Calculated properties

compound & symmetry & system & theory & result \\
\hline
Fe2NiPt & Pmmm & under biaxial strain of +1.5% in the (010) plane & LDA & density of states within about 0.2 eV of the Fermi level 0.685 states/eV per atom; mean Fermi velocity 3.775 10⁵ m/s; spin polarisation near the Fermi level -47.26 %; largest spin moment on one atom 2.646 μB \\
vanadium disulfide (VS2) & Imma & - & HSE & calculated band gap 0.0 eV \\